We ran HSE06 hybrid DFT on substitutional Fe on the Mo site next to Se vacancy in freestanding 2H-MoSe<sub>2</sub> monolayer (remark: not checked against measurements) and found that its complex binding energy (neutral pair from neutral constituents, energy cost of separating the pair) is 1.33 eV. We ran RPBE on substitutional Mo on the Si sublattice paired with a single Si vacancy in MoSi<sub>2</sub> in I4/mmm (remark: not checked against measurements; uses lower magnetic states in which it wasn't relaxed; may not be converged with the cell's size) and found that its complex binding energy (Si vacancy and Mo on Si's site, energy cost of separating the pair) is 1.82 eV.